Simulation summary

Compound	Theory	Remark	low-frequency dielectric constant
amorphous Sb31As5S54Se10	r2SCAN	a learned potential made the glass	20.6
melt-quenched amorphous Ge16Sb27Te43Se14	r2SCAN	a learned potential made the glass	40.1
melt-quenched amorphous 84GeO2·16BaO	r2SCAN	a learned potential made the glass	8.81
amorphous Sn50Si23Al22Zr5 oxide	r2SCAN	a learned potential made the glass	10.9
melt-quenched amorphous 47.1In2O3·32.4MgO·20.6SnO2	r2SCAN	a learned potential made the glass	15.5
amorphous Hf51Zr29Si20 oxide	r2SCAN	a learned potential made the glass	15.4
melt-quenched amorphous 66.7ZnO·30.8HfO2·2.6Ga2O3	r2SCAN	a learned potential made the glass	16.8
amorphous Ge31Se48Te21	r2SCAN	a learned potential made the glass	11.0
melt-quenched amorphous 38.8La2O3·33.6Al2O3·27.6HfO2	r2SCAN	a learned potential made the glass	17.1
melt-quenched amorphous Si0.78B0.22O0.887N0.669	r2SCAN	a learned potential made the glass	5.29
melt-quenched amorphous 73.7ZrO2·5.3Ga2O3·21.1TeO2	r2SCAN	a learned potential made the glass	20.8
melt-quenched amorphous 83TiO2·17Al2O3	r2SCAN	a learned potential made the glass	20.8